{"formula": "CaCoIr2Ga4", "sg": "R-3m", "xc": "r2SCAN", "Co 3d orbital occupancy per atom": 7.9, "band center ε_3d − EF of occupied Co states [eV]": -2.11, "Ir 5d orbital occupancy per atom": 8.1, "band center ε_5d − EF of occupied Ir states [eV]": -2.97, "Ga 4s orbital occupancy per atom": 1.2, "band center ε_4s − EF of occupied Ga states [eV]": -7.17}
{"formula": "LiTa3O8", "sg": "C2/c", "xc": "r2SCAN", "Ta 5d orbital occupancy per atom": 2.3, "DOS-weighted average of E − E_VBM over occupied Ta 5d states [eV]": -3.59, "O 2p orbital occupancy per atom": 4.9, "DOS-weighted average of E − E_VBM over occupied O 2p states [eV]": -2.24}
{"formula": "LaMo₂O₉Sb", "sg": "C2/c", "xc": "r2SCAN", "Sb 5s orbital occupancy per atom": 1.5, "DOS-weighted average of E − E_VBM over occupied Sb 5s states [eV]": -5.65, "Sb 5p orbital occupancy per atom": 1.5, "DOS-weighted average of E − E_VBM over occupied Sb 5p states [eV]": -3.11, "O 2p orbital occupancy per atom": 4.8, "DOS-weighted average of E − E_VBM over occupied O 2p states [eV]": -2.51}
{"formula": "C28H24CoN4O10", "sg": "P-1", "xc": "r²SCAN+rVV10", "C 2p orbital occupancy per atom": 2.6, "DOS-weighted average of E − E_VBM over occupied C 2p states [eV]": -6.15, "O 2p orbital occupancy per atom": 4.7, "DOS-weighted average of E − E_VBM over occupied O 2p states [eV]": -4.50}
{"formula": "SbSe₃Sn₂Y₆", "sg": "C2/m", "xc": "r²SCAN+rVV10", "Y 4d orbital occupancy per atom": 2.0, "band center ε_4d − EF of occupied Y states [eV]": -2.98, "Sn 5s orbital occupancy per atom": 1.3, "band center ε_5s − EF of occupied Sn states [eV]": -7.37, "Sn 5p orbital occupancy per atom": 3.2, "band center ε_5p − EF of occupied Sn states [eV]": -1.72}
{"formula": "CuGa₄NiSc₂", "sg": "Amm2", "xc": "r2SCAN", "Ga 4s orbital occupancy per atom": 1.1, "band center ε_4s − EF of occupied Ga states [eV]": -7.07, "Ga 4p orbital occupancy per atom": 2.5, "band center ε_4p − EF of occupied Ga states [eV]": -3.46}
{"formula": "NdBC", "sg": "P212121", "xc": "r2SCAN", "Nd 5d orbital occupancy per atom": 1.9, "band center ε_5d − EF of occupied Nd states [eV]": -3.09, "B 2p orbital occupancy per atom": 2.4, "C 2p orbital occupancy per atom": 3.3, "band center ε_2p − EF of occupied C states [eV]": -4.34}
{"formula": "K₄La₃S₈Y", "sg": "R3̄m", "xc": "r²SCAN+rVV10", "S 3p orbital occupancy per atom": 4.9, "DOS-weighted average of E − E_VBM over occupied S 3p states [eV]": -1.05}
{"formula": "MgTi3Ni4", "sg": "R-3m", "xc": "r2SCAN", "Ti 3d orbital occupancy per atom": 3.0, "band center ε_3d − EF of occupied Ti states [eV]": -2.40, "Ni 3d orbital occupancy per atom": 8.8, "band center ε_3d − EF of occupied Ni states [eV]": -2.47}
{"formula": "Ba₃In₂Si₄", "sg": "C2/m", "xc": "r2SCAN", "Ba 5p orbital occupancy per atom": 5.9, "band center ε_5p − EF of occupied Ba states [eV]": -13.83, "In 5s orbital occupancy per atom": 1.1, "band center ε_5s − EF of occupied In states [eV]": -6.13, "In 5p orbital occupancy per atom": 2.2, "band center ε_5p − EF of occupied In states [eV]": -3.62}
{"formula": "BiPd₂Sc", "sg": "Fm3̄m", "xc": "r2SCAN", "Sc 3d orbital occupancy per atom": 1.7, "band center ε_3d − EF of occupied Sc states [eV]": -2.64, "Pd 4d orbital occupancy per atom": 9.4, "band center ε_4d − EF of occupied Pd states [eV]": -3.37, "Bi 6s orbital occupancy per atom": 1.7, "band center ε_6s − EF of occupied Bi states [eV]": -11.63}
{"formula": "Eu2GeSe4", "sg": "P21/m", "xc": "r²SCAN+rVV10", "Eu 5d orbital occupancy per atom": 1.3, "Eu 4f orbital occupancy per atom": 6.9, "DOS-weighted average of E − E_VBM over occupied Eu 4f states [eV]": -0.19, "Ge 4s orbital occupancy per atom": 1.2, "DOS-weighted average of E − E_VBM over occupied Ge 4s states [eV]": -10.97, "Ge 4p orbital occupancy per atom": 2.2}
{"formula": "C₁₂H₁₂Cl₄N₂O₄", "sg": "C2/c", "xc": "r²SCAN+rVV10", "C 2p orbital occupancy per atom": 2.5, "DOS-weighted average of E − E_VBM over occupied C 2p states [eV]": -5.38, "H 1s orbital occupancy per atom": 0.7, "DOS-weighted average of E − E_VBM over occupied H 1s states [eV]": -5.20, "O 2p orbital occupancy per atom": 4.5, "DOS-weighted average of E − E_VBM over occupied O 2p states [eV]": -3.54}
{"formula": "RbCmSe2", "sg": "R-3m", "xc": "r²SCAN+rVV10", "Rb 4p orbital occupancy per atom": 6.0, "DOS-weighted average of E − E_VBM over occupied Rb 4p states [eV]": -10.49, "number of electrons in occupied 6d states per curium atom": 1.8, "number of electrons in occupied 5f states per curium atom": 7.1, "occupied Cm 5f band center relative to the VBM [eV]": -2.46, "Se 4p orbital occupancy per atom": 4.8}
{"formula": "Cu₅RhZn₂", "sg": "Pbam", "xc": "r2SCAN", "Rh 4d orbital occupancy per atom": 8.8, "band center ε_4d − EF of occupied Rh states [eV]": -2.31, "Cu 3d orbital occupancy per atom": 9.8, "band center ε_3d − EF of occupied Cu states [eV]": -3.11, "Zn 3d orbital occupancy per atom": 10, "band center ε_3d − EF of occupied Zn states [eV]": -7.50}
{"formula": "Br₆CsLiSn", "sg": "P312", "xc": "r²SCAN+rVV10", "Cs 5p orbital occupancy per atom": 6.0, "DOS-weighted average of E − E_VBM over occupied Cs 5p states [eV]": -6.60, "Sn 5s orbital occupancy per atom": 1.2, "DOS-weighted average of E − E_VBM over occupied Sn 5s states [eV]": -7.15, "Sn 5p orbital occupancy per atom": 1.9, "Br 4p orbital occupancy per atom": 5.5}
{"formula": "AuCu₄Pd₇", "sg": "P3̄m1", "xc": "r2SCAN", "Pd 4d orbital occupancy per atom": 9.4, "band center ε_4d − EF of occupied Pd states [eV]": -2.33, "Cu 3d orbital occupancy per atom": 9.8, "band center ε_3d − EF of occupied Cu states [eV]": -1.98, "Au 5d orbital occupancy per atom": 9.7, "band center ε_5d − EF of occupied Au states [eV]": -4.12}
{"formula": "Ba₂OSe", "sg": "I4̄2d", "xc": "r²SCAN+rVV10", "Ba 5p orbital occupancy per atom": 5.9, "DOS-weighted average of E − E_VBM over occupied Ba 5p states [eV]": -11.59, "O 2p orbital occupancy per atom": 5.4, "DOS-weighted average of E − E_VBM over occupied O 2p states [eV]": -1.41, "Se 4p orbital occupancy per atom": 5.4, "DOS-weighted average of E − E_VBM over occupied Se 4p states [eV]": -0.63}
{"formula": "Ac₂FeO₆Zn", "sg": "C2/m", "xc": "r²SCAN+U", "Zn 3d orbital occupancy per atom": 9.8, "band center ε_3d − EF of occupied Zn states [eV]": -5.63, "Fe 3d orbital occupancy per atom": 5.6, "band center ε_3d − EF of occupied Fe states [eV]": -6.14, "Ac 6d orbital occupancy per atom": 1.1, "band center ε_6d − EF of occupied Ac states [eV]": -3.44}
{"formula": "In₇Ir₂Zr", "sg": "I4/mmm", "xc": "r2SCAN", "Zr 4d orbital occupancy per atom": 3.2, "band center ε_4d − EF of occupied Zr states [eV]": -2.00, "Ir 5d orbital occupancy per atom": 8.2, "band center ε_5d − EF of occupied Ir states [eV]": -2.41, "In 5s orbital occupancy per atom": 1.0, "band center ε_5s − EF of occupied In states [eV]": -6.00}
{"formula": "Ca₃Ga₃Zn₂", "sg": "Cmcm", "xc": "r2SCAN", "Zn 3d orbital occupancy per atom": 10, "band center ε_3d − EF of occupied Zn states [eV]": -7.28, "Ga 4s orbital occupancy per atom": 1.5, "band center ε_4s − EF of occupied Ga states [eV]": -6.03, "Ga 4p orbital occupancy per atom": 3.2, "band center ε_4p − EF of occupied Ga states [eV]": -1.78}
{"formula": "AgCaLaPd", "sg": "F4̄3m", "xc": "r2SCAN", "La 5d orbital occupancy per atom": 2.5, "band center ε_5d − EF of occupied La states [eV]": -1.80, "La 4f orbital occupancy per atom": 0.1, "band center ε_4f − EF of occupied La states [eV]": -2.15, "Pd 4d orbital occupancy per atom": 9.4, "band center ε_4d − EF of occupied Pd states [eV]": -2.86}
{"formula": "BeF₄InTl", "sg": "P2₁/m", "xc": "r2SCAN", "In 5p orbital occupancy per atom": 0.7, "DOS-weighted average of E − E_VBM over occupied In 5p states [eV]": -4.14, "F 2p orbital occupancy per atom": 5.6, "DOS-weighted average of E − E_VBM over occupied F 2p states [eV]": -5.62}
{"formula": "BaSbF6", "sg": "C2/m", "xc": "r2SCAN", "Ba 5p orbital occupancy per atom": 5.9, "DOS-weighted average of E − E_VBM over occupied Ba 5p states [eV]": -12.41, "Sb 5s orbital occupancy per atom": 1.3, "DOS-weighted average of E − E_VBM over occupied Sb 5s states [eV]": -6.82, "Sb 5p orbital occupancy per atom": 0.9, "DOS-weighted average of E − E_VBM over occupied Sb 5p states [eV]": -7.07}
{"formula": "CrO₆Ta₂", "sg": "P4₂/mnm", "xc": "r²SCAN+U", "Cr 3d orbital occupancy per atom": 4.2, "band center ε_3d − EF of occupied Cr states [eV]": -4.05, "Ta 5d orbital occupancy per atom": 2.4, "band center ε_5d − EF of occupied Ta states [eV]": -7.24, "O 2p orbital occupancy per atom": 4.9, "band center ε_2p − EF of occupied O states [eV]": -6.40}
{"formula": "CeRb₂S₄Sr", "sg": "P2/m", "xc": "r²SCAN+rVV10", "Rb 4p orbital occupancy per atom": 6.0, "DOS-weighted average of E − E_VBM over occupied Rb 4p states [eV]": -10.07, "Ce 5d orbital occupancy per atom": 2.1, "Ce 4f orbital occupancy per atom": 1.0, "DOS-weighted average of E − E_VBM over occupied Ce 4f states [eV]": -0.68, "S 3p orbital occupancy per atom": 5.0}
{"formula": "CaMn2Bi2", "sg": "P21/m", "xc": "r2SCAN", "Mn 3d orbital occupancy per atom": 5.5, "DOS-weighted average of E − E_VBM over occupied Mn 3d states [eV]": -3.77, "Bi 6s orbital occupancy per atom": 1.8, "DOS-weighted average of E − E_VBM over occupied Bi 6s states [eV]": -11.19, "Bi 6p orbital occupancy per atom": 4.5, "DOS-weighted average of E − E_VBM over occupied Bi 6p states [eV]": -2.61}
{"formula": "C11H15CuN3O5", "sg": "P-1", "xc": "r²SCAN+rVV10", "C 2p orbital occupancy per atom": 2.6, "DOS-weighted average of E − E_VBM over occupied C 2p states [eV]": -5.40, "O 2p orbital occupancy per atom": 4.8, "DOS-weighted average of E − E_VBM over occupied O 2p states [eV]": -4.23}
{"formula": "Ge₂Pd₂Sm", "sg": "I4/mmm", "xc": "r2SCAN", "Sm 5d orbital occupancy per atom": 2.1, "band center ε_5d − EF of occupied Sm states [eV]": -2.40, "Pd 4d orbital occupancy per atom": 9.3, "band center ε_4d − EF of occupied Pd states [eV]": -3.50, "Ge 4s orbital occupancy per atom": 1.3, "band center ε_4s − EF of occupied Ge states [eV]": -9.23}
{"formula": "CoSn3(PO4)4", "sg": "Pm", "xc": "r²SCAN+U", "Co 3d orbital occupancy per atom": 7.1, "DOS-weighted average of E − E_VBM over occupied Co 3d states [eV]": -4.09, "Sn 5s orbital occupancy per atom": 1.1, "DOS-weighted average of E − E_VBM over occupied Sn 5s states [eV]": -6.32, "Sn 5p orbital occupancy per atom": 0.9, "DOS-weighted average of E − E_VBM over occupied Sn 5p states [eV]": -7.01}
{"formula": "Hg₂SeTe", "sg": "I4̄2d", "xc": "r²SCAN+rVV10", "Se 4p orbital occupancy per atom": 4.9, "band center ε_4p − EF of occupied Se states [eV]": -2.79}
{"formula": "BaO₄Pb₃", "sg": "P6̄2c", "xc": "r2SCAN", "Ba 5p orbital occupancy per atom": 5.9, "DOS-weighted average of E − E_VBM over occupied Ba 5p states [eV]": -11.50, "Pb 6s orbital occupancy per atom": 1.6, "DOS-weighted average of E − E_VBM over occupied Pb 6s states [eV]": -5.92, "Pb 6p orbital occupancy per atom": 1.3, "DOS-weighted average of E − E_VBM over occupied Pb 6p states [eV]": -2.24}